In3Ga2Te5 (C2/m), (100) surface, 10.9 Å film / MACE-MPA-0 (machine-learned potential) / specific surface energy 0.25 J/m2
InNb5(110) surface (P4/mmm, No. 123), 7.2 Å thick layer / PET-OMAD-S (machine-learned potential) / specific surface energy 1.94 J/m2